## reaction Ni(EtCp)* + H* → Ni* + EtCpH* on Ni/Si-terminated NiSi(010) (axes b < a < c), EtCpH: 1-ethylcyclopentadiene
RPBE//rev-vdW-DF2 results
remark: the surface itself rearranges; only an estimate, as no saddle converged
activation barrier with respect to the separately adsorbed reactants: 1.76 eV

## reaction Ir(EtCp)(chd)* + O* → Ir(chd)* + cyclo[C(CH2CH3)(O)CHCHCHCH]* on Ir(211), chd: 1,3-cyclohexadiene
optB88-vdW//rev-vdW-DF2 results
remark: the same calculation in rev-vdW-DF2 missed its lab check; an adsorbate's ring lies on the surface, and has nearly left its metal; a much lower path may exist; only an estimate, as no saddle converged
activation barrier with respect to the separately adsorbed reactants: 3.75 eV